First-principles data

rSCAN gives NbPd2Al in #123 a V/N of 15.1 Å3/atom.
In experiments on Si3N4 (amorphous), the electron mass is 0.5 m_e (film, approximate value). DFT-LDA gives beta-Si3N4 (-1.6% axial strain in the [0001] direction) (remark: doubtful) a m_e* of 0.77 m0.
r2SCAN meta-GGA gives Zr4HfAlN6 in C2/m (-1% biaxial strain in the (001) plane) an average DOS within approximately ±0.4 eV of the Fermi level of 0.255 states/eV per atom, an energy relative to the unstrained structure of 3.278 meV/atom and a mean in-plane stress (negative in compression) of -4.084 GPa.
optB88-vdW predicts that IrCo3Al4 in #123 has a V/N of 12.3 Å3/atom.
DFT (PBEsol) predicts that CoCuAl in #107 (-1.5% axial strain in the [100] direction) has a V/N of 11.6 Å3/atom.
DFT-LDA gives RbPrS2 in R-3m (-0.75% biaxial strain in the (0001) plane) a magnetic moment per atom of 0.50 Bohr magnetons per atom.
r2SCAN meta-GGA gives Rb3MnO4 in #121 (under 2 GPa pressure) a maximum spin magnetic moment on a single atom of 1.689 μ_B.
HSE06@PBE predicts that an ultrathin sheet of AgAs2BiSe6 (remark: doubtful) has an electron affinity of 4.65 eV.